First-principles data

We ran hybrid DFT (HSE06) on Mg2Zn4TeSSe4 (space group #12) (remark: doubtful) and found that its calculated minimum direct band gap is 0.245 eV.

We ran evGW0@r2SCAN on ScGa2AlN4 (space group Amm2) (+1.5% uniaxial strain along [100]) and found that its calculated minimum direct band gap is 4.151 eV.